{"compound": "dried amorphous SiO2, with strained, exposed Si and 1.4 free OH per nm²", "system": "reaction O-H* + SiMe3(NMe2) → O-SiMe3* + HNMe2 (first ligand exchange), 1.45 nm² surface cell", "method": "RPBE//r2SCAN+rVV10", "remark": "r2SCAN+rVV10 missed its lab check on barriers; one patch of a glass that a learned potential made", "ETS − E(separated reactants) [eV]": 0.76, "backward barrier from the adsorbed products [eV]": 0.93}